Computed values

AlSi₂O₆ (space group C222, orthorhombic), Ga substitutional on Al, on 1 of 4 sublattice sites | MACE-MPA-0 (machine-learned potential) | substitutional energy: 3.36 eV
InGa₅Sb₆ (space group R3, rhombohedral), neutral missing Ga atom (site 2 of 3), calculated in a cell of 24 atoms | r²SCAN | average outward relaxation of the first-neighbor shell around the defect: -0.312 Å | largest host-atom relaxation distance: 0.353 Å
ZrTaC, slab model of the (110) surface, ~9 Å thick, indexed on the ordered crystal's axes, outermost C replaced by Ge | r²SCAN | DOS within ~0.2 eV of EF: 0.720 states/eV per atom
BiSbSeTe₂ (space group R3̄m, rhombohedral), nanosheet, number of layers: 2 | PBEsol+D3 | E_vac − E_CBM: 4.72 eV
LiScPdSn (space group F4̄3m, cubic), (110) face, film thickness 4.6 Å | HISS+SOC | calculated minimum direct band gap: 0.328 eV
W₄PtCuAl₁₀ (space group Fmmm, orthorhombic) | HSE | DOS within ~0.4 eV of EF: 0.226 states/eV per atom
Ga3AlP2As2 (space group Cmm2) | MS-PBEl | calculated maximum gap around the Fermi energy: 1.534 eV | calculated gap between the highest occupied and lowest unoccupied levels: 1.534 eV
Pb₂SeTe (space group R3m, rhombohedral), (112̄0) face, film thickness 8.7 Å | HSE | surface energy γ: 0.25 J m-2
MgTe (space group Pmmn, orthorhombic) | GGA-PBEsol | formation energy: -0.76 eV/atom; vs experiment: MgTe (phase not stated): formation enthalpy -50 kcal/mol (298 K)
NbV2 (space group P63/mmc), (10-10) surface, 4.4 Å film | HSE | vacuum work function: 4.00 eV
MoNi₂Zn, slab model of the (110) surface, thickness ≈ 7 Å | vdW-DF-cx | DOS within ~0.2 eV of EF: 0.719 states/eV per atom
BaAu₃Si (space group C2/m, monoclinic), neutral Ba-on-Au antisite defect (8-fold site), 30 atoms per supercell, pure elements as reference | BEEF-vdW (remark: doubtful: it includes the strain energy of another functional's geometry) | formation enthalpy: 1.54 eV
scheelite-type SrMoO₄ (space group I4₁/a, tetragonal), Al substitutional on Mo, on 1 of 4 sublattice sites | revTPSS (remark: doubtful: it includes the strain energy of another functional's geometry) | substitutional energy: 4.75 eV
MgHgS₂ (space group Pmc2₁, orthorhombic) | SevenNet-0+D3(BJ) (machine-learned potential) | formation energy: -0.82 eV/atom
GaAl₂N₂P (space group P3m1, trigonal), neutral missing N atom (next to 1 Al and 3 Ga), calculated in a cell of 24 atoms | GGA-PBEsol | DOS within ~0.4 eV of EF: 0.185 states/eV per atom
SnGe2 (space group Imma), (001) surface, 6.0 Å film, hydrogen-capped | HSEsol | calculated energy band gap: 1.36 eV